Calculated properties

Compound, Symmetry, Method, Volume [Å³ per atom]
SnPb5S3Te2Se, "Cm, No. 8", DFT-r2SCAN, 29.7